First-principles data

With HSE06 hybrid DFT, we obtain for a manganese atom occupying a gallium lattice site in gallium nitride (charge +1, spin 3/2, about Cs symmetry, nucleus: Mn with 4 N at 1.87 to 1.91 Å, part of the defect and with the most spin) (remark: transition-metal guests' couplings missed their lab check; the orbital term is left out, and may be large) a principal ⁵⁵Mn hyperfine value (smallest in size) of -49.5 MHz, a principal ⁵⁵Mn hyperfine value (middle in size) of -67.3 MHz, a principal ⁵⁵Mn hyperfine value (largest in size) of -142 MHz and a core-polarization part of the isotropic ⁵⁵Mn hyperfine coupling of -255 MHz.